the Rh_Al defect in the topmost plane of the Al-terminated (100) surface of RuAl was studied in RPBE on rescaled rev-vdW-DF2 geometries (remark: the same calculation in rev-vdW-DF2 missed its lab check on pure metals), where its formation energy of substitutional Rh on the Al site (referenced to the elemental solids) equals 1.70 eV and its energy change on moving the impurity to this site from an equivalent site 5.8 Å below the surface equals -0.44 eV.